| formula | symmetry | method | theoretical density [g/cm^3] | decomposition energy ΔEd (compound minus competing phases) [meV per atom] | E_coh [eV per atom] |
|---|---|---|---|---|---|
| BaAlSiH | P3m1 | DFT (r2SCAN) | 3.78 | -75 | 3.70 |